Calculated properties

HSE06 hybrid DFT run on Cu2SnO3 in Imm2 (remark: doubtful: it includes the strain energy of another functional's geometry) finished: heat of formation = -0.76 eV atom⁻¹
HSE06+D3(BJ) run on OPt3S5 in R3 finished: shear modulus (VRH average) = 49.79 GPa, Hill-averaged Young's modulus = 119.8 GPa, highest Gamma-point phonon wavenumber of the calculated cell = 461.6 cm^-1, E_mix (ref. PtO2 and PtS2, both P-3m1) = 45.16 meV/atom, Poisson's ratio from the Hill-averaged bulk and shear moduli = 0.203
HSE06 hybrid DFT run on CsNaS in P4/nmm finished: calculated E_g^dir = 3.591 eV
MACE-MPA-0 (machine-learned potential) run on BaAgO2 in P4/mmm (remark: without LO-TO splitting) finished: highest phonon wavenumber at q = 0 (without LO–TO splitting) = 408 cm^-1
r2SCAN meta-GGA run on B19 PdTi in Pmma, strained +2.25% in shear between [001] and [100] (remark: without LO-TO splitting) finished: highest phonon wavenumber at q = 0 (without LO–TO splitting) = 246 cm^-1
HSE06 hybrid DFT run on Rb2MnI4 in I4/mmm, -1.5% biaxial strain in the (001) plane finished: calculated E_gap = 3.62 eV
r2SCAN meta-GGA run on CuPtW in P4/nmm, under biaxial strain of +1% in the (110) plane finished: out-of-plane strain ε_⊥ for the (110) orientation = -1.202 %
r2SCAN+D4+SOC run on BiF8MgSb in Cm finished: CBM effective mass = 2.52 m_e
vdW-DF2 run on O4PbZn3 in P-4m2 finished: average volume per atom = 15.2 A^3/atom
DFT-LDA run on MgOY3 in Pm-3m finished: Poisson's ratio from the Hill-averaged bulk and shear moduli = 0.226, isotropic aggregate V_P = 5.588 km/s, isotropic aggregate V_S = 3.325 km/s, Debye temperature from elastic constants = 396.5 K
GGA-PBEsol run on C2Ga2Ti3V in P3m1 (remark: without LO-TO splitting) finished: highest phonon wavenumber at q = 0 (without LO–TO splitting) = 678 cm^-1
GGA-PBEsol run on GeIrMnMo in Imm2 (remark: doubtful) finished: mean density of states in a window of roughly ±0.4 eV centred on E_F = 0.389 states/eV per atom, spin polarisation of the electronic states near the Fermi level = 35.23 %, highest Gamma-point phonon wavenumber of the calculated cell = 263.2 cm^-1, largest on-site spin moment = 2.657 μ_B
HSE06 hybrid DFT run on HKSe in I4mm finished: calculated E_gap = 3.42 eV
PBEsol+DMFT run on Ba2NbO6Ta in Fm-3m finished: largest local d moment surviving at long times in the paramagnet = 0.387 μ_B, highest instantaneous on-site magnetic moment of the d electrons = 1.583 μ_B, ratio of the quasiparticle effective mass to the band mass = 1.291
MS-B86bl run on Ca6SnS8 in Fm-3m finished: average volume per atom = 25.2 A^3/atom
v2-sregTM run on F6NbV in I4/mmm, under biaxial strain of +1.5% in the (001) plane finished: largest on-site spin moment = 2.384 μ_B